According to DFT-PBE, hexagonal MoRuN2 [P63/mmc] has a density of states within about 0.4 eV of the Fermi level of 0.756 states/eV per atom.

At the vdW-DF-cx level, a two-dimensional (2D) nanosheet of trigonal ZrMo2O8 [P-3m1] (1L nanosheet) shows a cleavage energy of 0.51 J/m².

According to DFT-PBE, tetragonal Cd3F2Br4 [I4/mmm] has an energy of formation of -1.27 eV per atom.

According to DFT (LDA), the (11-20) surface of NiCu [P-6m2] (3.7 Å film) has a density of states within about 0.2 eV of the Fermi level of 1.595 states/eV per atom.